{"compound": "amorphous sp²-bonded BN", "system": "reaction B-N + H2 → B-H + H-N of one molecule with one B-N bond, at the bond with the lowest transition state found", "method": "r2SCAN on r2SCAN+rVV10 geometries", "remark": "barely checked against measurements; the glass is a bond-switching model; probably about 0.2 eV too low, to judge by coupled cluster on molecules; the H passes by way of another atom", "activation barrier (from the molecule's lowest state beside the bond) [eV]": 0.36}
{"compound": "a Si dangling bond (backed by two C and one N) near the interface of nitrided SiO2 on 4H-SiC(11-20)", "system": "0.6 Å into the 4H-SiC from interface 2, total charge 0, reaction: Si• + HF → Si-F + H", "method": "HSE06", "remark": "one path at one site in one model; not checked against measurements", "energy of the initial state relative to the neutral dangling bond alone and HF in the gas [eV]": 0.48, "energy of the transition state relative to the neutral dangling bond alone and HF in the gas [eV]": 1.26, "energy of the final state relative to the neutral dangling bond alone and HF in the gas [eV]": -0.40, "reaction energy from separated reactants to separated products [eV]": -0.52}
{"compound": "reaction 3 Mo(C6H6)2(g) + 1/2 Si2H6(g) → Mo3Si(s) + 6 C6H6(g) + 3/2 H2(g)", "method": "CCSD(T) with measured sublimation enthalpies and rev-vdW-DF2's formation energy of the solid", "reaction enthalpy at 298 K [eV]": -6.53}
{"compound": "cleavage of one I atom from adsorbed ScI3 to form ScI2* and I* on the Sc/Si termination of ScSi(010) (axes chosen so that c < a < b)", "method": "harmonic transition-state theory on RPBE//rev-vdW-DF2", "log10 of the forward rate constant in s⁻¹ (200 °C)": 6.4, "log10 of the forward rate constant in s⁻¹ (300 °C)": 7.5, "log10 of the forward rate constant in s⁻¹ (400 °C)": 8.2, "log10 of the reaction probability per collision from the gas (300 °C)": 0.0}
{"compound": "free-standing ZrO2 slab (parent phase: polar orthorhombic Pca21, orientation: (100), cation layers: 6)", "system": "polar axis along c, 2 HCl adsorbed on each surface per 26 Å² cell", "method": "r2SCAN+rVV10", "remark": "not checked against measurements", "surface energy (mean of both faces, relative to the crystal and free HCl at 0 K) [J/m2]": -0.09, "energy relative to the bulk monoclinic (P21/c) phase and free HCl at 0 K [meV per cation]": 9.5, "energy of the crystal that it was cut from relative to the bulk monoclinic (P21/c) phase [meV per cation]": 34.8, "energy change from the bare film (per HCl taken up, negative if favorable) [eV]": -1.494}
{"compound": "bare (111) face of copper", "system": "reaction [C4H9S]* + HfCp(NMe2)3 → NMe2* + [C4H9S]Hf(C5H5)(NMe2)2 (HfCp(NMe2)3 = (cyclopentadienyl)tris(dimethylamido)hafnium) at a full inhibitor layer of butanethiol (bound by BuSH → C4H9S* + ½ H2; 6.1 per nm²), less one molecule per cell,, 1.48 nm² slab cell, gas phase at 10 Pa", "method": "transition-state theory on r2SCAN+rVV10", "remark": "not checked against measurements; a surface atom is drawn up, over an unknown barrier; an inhibitor lifts off the surface, over an unknown barrier; from a constrained structure, not a true saddle; with estimated vibrations", "log10 of the prefactor of the reaction from the adsorbed state in s⁻¹ (250 °C)": 12.7, "log10 of the rate constant of the reaction from the adsorbed state in s⁻¹ (250 °C)": -20.7}
{"compound": "gaseous Y(SH)3⁺", "system": "doublet, cation of: tris(sulfanyl)yttrium", "method": "ωB97X-D3(BJ)", "shortest Y-S distance (center to ligand) [Å]": 2.451, "longest Y-S distance (center to ligand) [Å]": 2.584, "smallest S-Y-S angle [degrees]": 67, "largest S-Y-S angle [degrees]": 108}
{"compound": "Ti5 cluster on Ir(111)", "system": "lowest-energy geometry found, no chemical reaction with the support", "method": "PBEsol", "remark": "the same calculation in r2SCAN+rVV10 missed its lab check", "binding energy per atom against isolated adatoms (positive if bound) [eV]": -0.51, "energy to detach one atom as an isolated adatom [eV]": -0.93, "energy per atom relative to the bulk metal [eV]": -0.85, "binding energy per atom against free atoms (positive if bound) [eV]": 6.68, "energy to split into adsorbed clusters of 3 and 2 atoms [eV]": -1.18}